Calculated properties

ωB97M-V/SMD//B3LYP-D4 with no outer waters run on aqueous conversion of [Zn(C6H6NO6)(H2O)2]⁻ (distorted octahedral, singlet, ligand bound by 1 amine N and 3 carboxyl O) to [Zn(C6H6NO6)(H2O)3]⁻ (octahedral, singlet, ligand bound by 1 amine N and 2 carboxyl O), balanced by liquid water; ligand, in any protonation state: nitrilotriacetate (remark: not checked against measurements) finished: standard Gibbs energy change at 25 °C = 25.5 kJ/mol
ωB97M-V/SMD//B3LYP-D4 with no outer waters run on aqueous conversion of [Sr(C3H3O4)(H2O)6]⁺ (dodecahedral, singlet, ligand bound by 2 carboxyl O, protonated at carboxyl O) to [Sr(C3H3O4)(H2O)5]⁺ (pentagonal bipyramidal, singlet, ligand bound by 2 carboxyl O, protonated at carboxyl O), balanced by liquid water; ligand, in any protonation state: malonate (remark: not checked against measurements) finished: standard Gibbs energy change at 25 °C = 6.5 kJ/mol
LC-ωPBE-D3(BJ)/SMD//B3LYP-D4 with no outer waters run on aqueous conversion of [Ca(NH2OH)(OH)(H2O)6]⁺ (dodecahedral, singlet, ligand bound by 1 amine N, protonated at O on N) to [Ca(NH2OH)(OH)(H2O)4]⁺ (octahedral, singlet, ligand bound by 1 amine N, protonated at O on N), balanced by liquid water; ligand, in any protonation state: hydroxylamine (remark: not checked against measurements) finished: standard Gibbs energy change at 25 °C = -18.6 kJ/mol
ωB97M-V/SMD//B3LYP-D4 with no outer waters run on aqueous conversion of [TaO(H2SiO4)(OH)3(H2O)]²⁻ (distorted octahedral, singlet, ligand bound by 1 O, protonated at O ×2) to [TaO(H3SiO4)(OH)4]²⁻ (octahedral, singlet, ligand bound by 1 O, protonated at O ×3), balanced by liquid water; ligand, in any protonation state: silicate (remark: not checked against measurements) finished: standard Gibbs energy change at 25 °C = -7.3 kJ/mol
ωB97M-V/SMD//B3LYP-D4 with no outer waters run on the aqueous conversion of [Zr(C6H5O7)(OH)2(H2O)2]⁻ (capped octahedral, singlet, ligand bound by 1 alcohol O and 2 carboxyl O, protonated at carboxyl O) to [Zr(C6H5O7)(OH)2(H2O)]⁻ (octahedral, singlet, ligand bound by 1 alcohol OH and 2 carboxyl O, protonated at coordinated alcohol O), balanced by liquid water; ligand, in any protonation state: citrate (remark: not checked against measurements) finished: standard Gibbs energy change at 25 °C = -2.4 kJ/mol
ωB97M-V/SMD//B3LYP-D4 with 12 explicit outer waters and a learned potential's vibrations run on aqueous conversion of [Ce(HSO4)(H2O)7]³⁺ (dodecahedral, singlet, ligand bound by 1 sulfuryl O, protonated at sulfuryl O) to [Ce(HSO4)(H2O)7]³⁺ (square antiprismatic, singlet, ligand bound by 1 sulfuryl O, protonated at sulfuryl O), ligand, in any protonation state: sulfate (remark: not checked against measurements; unsure by about 10 kJ/mol) finished: standard Gibbs energy change at 25 °C = 8.0 kJ/mol
r2SCAN-D4/SMD//B3LYP-D4 with no outer waters run on aqueous conversion of [Ce(O2)(H2O)7]²⁺ (distorted tricapped trigonal prismatic, singlet, ligand bound by 2 O) to [Ce(O2)(H2O)6]²⁺ (dodecahedral, singlet, ligand bound by 2 O), balanced by liquid water; ligand, in any protonation state: peroxide (remark: not checked against measurements) finished: standard Gibbs energy change at 25 °C = -1.6 kJ/mol
ωB97M-V/SMD//B3LYP-D4 with no outer waters run on aqueous conversion of [Sc(C2H4NO2)2(H2O)3]⁺ (capped octahedral, singlet, ligand bound by 2 amine N and 2 carboxyl O) to [Sc(C2H4NO2)(C2H5NO2)(OH)(H2O)2]⁺ (pentagonal bipyramidal, singlet, ligand bound by 1 amine N and 3 carboxyl O, protonated at amine N), balanced by liquid water; ligand, in any protonation state: glycinate (remark: not checked against measurements) finished: standard Gibbs energy change at 25 °C = 1.4 kJ/mol
PBE0-D3(BJ)/SMD//B3LYP-D4 with no outer waters run on aqueous conversion of [Zn(CH2N5)2(OH)(H2O)]⁻ (distorted tetrahedral, singlet, ligand bound by 2 ring N) to [Zn(CH2N5)2(OH)(H2O)2]⁻ (trigonal bipyramidal, singlet, ligand bound by 2 ring N), balanced by liquid water; ligand, in any protonation state: 5-aminotetrazolate (remark: not checked against measurements) finished: standard Gibbs energy change at 25 °C = 12.0 kJ/mol
PBE0-D3(BJ)/SMD//B3LYP-D4 with no outer waters run on aqueous conversion of [Hf(C7H4O3)(H2O)6]²⁺ (square antiprismatic, singlet, ligand bound by 1 carboxyl O and 1 phenolic O) to [Hf(C7H5O3)(OH)(H2O)5]²⁺ (dodecahedral, singlet, ligand bound by 2 carboxyl O, protonated at phenolic O), balanced by liquid water; ligand, in any protonation state: salicylate (remark: not checked against measurements) finished: standard Gibbs energy change at 25 °C = -0.8 kJ/mol
LC-ωPBE-D3(BJ)/SMD//B3LYP-D4 with no outer waters run on aqueous conversion of [Te(C4H4O6)(OH)2] (seesaw, singlet, ligand bound by 1 alcohol O and 1 carboxyl O, protonated at alcohol O and carboxyl O) to [Te(C4H4O6)(OH)2(H2O)2] (octahedral, singlet, ligand bound by 1 alcohol O and 1 carboxyl O, protonated at alcohol O and carboxyl O), balanced by liquid water; ligand, in any protonation state: L-tartrate (remark: not checked against measurements) finished: standard Gibbs energy change at 25 °C = 24.8 kJ/mol
LC-ωPBE-D3(BJ)/SMD//B3LYP-D4 with no outer waters run on aqueous conversion of [Mo(H3SiO4)(OH)3(H2O)] (trigonal bipyramidal, triplet, ligand bound by 1 O, protonated at O ×3) to [MoO(H3SiO4)(OH)(H2O)3] (octahedral, singlet, ligand bound by 1 O, protonated at O ×3), balanced by liquid water; ligand, in any protonation state: silicate (remark: not checked against measurements) finished: standard Gibbs energy change at 25 °C = 58.1 kJ/mol
LC-ωPBE-D3(BJ)/SMD//B3LYP-D4 with no outer waters run on the aqueous conversion of [Co(NO3)3(H2O)3]⁻ (octahedral, quartet, ligand bound by 3 O) to [Co(NO3)3(H2O)2]⁻ (capped trigonal prismatic, quartet, ligand bound by 5 O), balanced by liquid water; ligand, in any protonation state: nitrate (remark: not checked against measurements) finished: standard Gibbs energy change at 25 °C = -2.0 kJ/mol
r2SCAN-D4/SMD//B3LYP-D4 with no outer waters run on aqueous conversion of [MoO(H3SiO4)(OH)2(H2O)2] (distorted octahedral, doublet, ligand bound by 1 O, protonated at O ×3) to [MoO(H3SiO4)(OH)2(H2O)] (trigonal bipyramidal, doublet, ligand bound by 1 O, protonated at O ×3), balanced by liquid water; ligand, in any protonation state: silicate (remark: not checked against measurements) finished: standard Gibbs energy change at 25 °C = -4.6 kJ/mol
r2SCAN-D4/SMD//B3LYP-D4 with no outer waters run on aqueous conversion of [Bi(C3H4N2)2(H2O)6]³⁺ (distorted dodecahedral, singlet, ligand bound by 2 ring N, protonated at ring N ×2) to [Bi(C3H4N2)2(H2O)4]³⁺ (octahedral, singlet, ligand bound by 2 ring N, protonated at ring N ×2), balanced by liquid water; ligand, in any protonation state: pyrazole (remark: not checked against measurements) finished: standard Gibbs energy change at 25 °C = 6.0 kJ/mol
LC-ωPBE-D3(BJ)/SMD//B3LYP-D4 with no outer waters run on the aqueous conversion of [Ce(C2O4)(OH)(H2O)5]⁺ (square antiprismatic, singlet, ligand bound by 2 carboxyl O) to [Ce(C2O4)(OH)(H2O)4]⁺ (pentagonal bipyramidal, singlet, ligand bound by 2 carboxyl O), balanced by liquid water; ligand, in any protonation state: oxalate (remark: not checked against measurements) finished: standard Gibbs energy change at 25 °C = -11.7 kJ/mol
LC-ωPBE-D3(BJ)/SMD//B3LYP-D4 with no outer waters run on aqueous conversion of [Cr(SO4)2(H2O)4]⁻ (octahedral, quartet, ligand bound by 2 sulfuryl O) to [Cr(SO4)2(H2O)3]⁻ (octahedral, quartet, ligand bound by 3 sulfuryl O), balanced by liquid water; ligand, in any protonation state: sulfate (remark: not checked against measurements) finished: standard Gibbs energy change at 25 °C = 8.2 kJ/mol
PBE0-D3(BJ)/SMD//B3LYP-D4 with no outer waters run on aqueous conversion of [SnCl2(H2O)] (trigonal pyramidal, singlet) to [SnCl2(H2O)2] (seesaw, singlet), balanced by liquid water (remark: not checked against measurements) finished: standard Gibbs energy change at 25 °C = 3.5 kJ/mol
LC-ωPBE-D3(BJ)/SMD//B3LYP-D4 with no outer waters run on aqueous conversion of [Ba(NH3)(H2O)8]²⁺ (capped square antiprismatic, singlet) to [Ba(NH3)(H2O)6]²⁺ (capped trigonal prismatic, singlet), balanced by liquid water (remark: not checked against measurements) finished: standard Gibbs energy change at 25 °C = -5.6 kJ/mol
PBE0-D3(BJ)/SMD//B3LYP-D4 with no outer waters run on aqueous conversion of [Ce(C3H3O4)(H2O)7]³⁺ (tricapped trigonal prismatic, singlet, ligand bound by 2 carboxyl O, protonated at carboxyl O) to [Ce(C3H4O4)(OH)(H2O)6]³⁺ (square antiprismatic, singlet, ligand bound by 1 carboxyl O, protonated at carboxyl O ×2), balanced by liquid water; ligand, in any protonation state: malonate (remark: not checked against measurements) finished: standard Gibbs energy change at 25 °C = 0.0 kJ/mol
ωB97M-V/SMD//B3LYP-D4 with 12 explicit outer waters and a learned potential's vibrations run on aqueous conversion of [Mn(C2H5O7P2)(OH)(H2O)3]⁻ (octahedral, quintet, ligand bound by 2 phosphoryl O, protonated at alcohol O and phosphoryl O) to [Mn(C2H6O7P2)(OH)2(H2O)2]⁻ (octahedral, quintet, ligand bound by 2 phosphoryl O, protonated at alcohol O and phosphoryl O ×2), balanced by liquid water; ligand, in any protonation state: 1-hydroxyethane-1,1-diphosphonate (remark: not checked against measurements; unsure by about 10 kJ/mol) finished: standard Gibbs energy change at 25 °C = 22.0 kJ/mol
r2SCAN-D4/SMD//B3LYP-D4 with no outer waters run on aqueous conversion of [Co(H2PO4)3(H2O)3]⁻ (octahedral, quartet, ligand bound by 3 phosphoryl O, protonated at phosphoryl O ×6) to [Co(H2PO4)3(H2O)2]⁻ (trigonal bipyramidal, quartet, ligand bound by 3 phosphoryl O, protonated at phosphoryl O ×6), balanced by liquid water; ligand, in any protonation state: phosphate (remark: not checked against measurements) finished: standard Gibbs energy change at 25 °C = 17.5 kJ/mol
r2SCAN-D4/SMD//B3LYP-D4 with no outer waters run on aqueous conversion of [NiF4(H2O)2]⁻ (octahedral, doublet) to [NiF4(H2O)]⁻ (trigonal bipyramidal, quartet), balanced by liquid water (remark: not checked against measurements) finished: standard Gibbs energy change at 25 °C = 25.3 kJ/mol
LC-ωPBE-D3(BJ)/SMD//B3LYP-D4 with no outer waters run on the aqueous conversion of [Ce(CH3O3S)(H2O)8]²⁺ (tricapped trigonal prismatic, doublet, ligand bound by 1 sulfuryl O) to [Ce(CH3O3S)(H2O)7]²⁺ (tricapped trigonal prismatic, doublet, ligand bound by 2 sulfuryl O), balanced by liquid water; ligand, in any protonation state: methanesulfonate (remark: not checked against measurements) finished: standard Gibbs energy change at 25 °C = -6.3 kJ/mol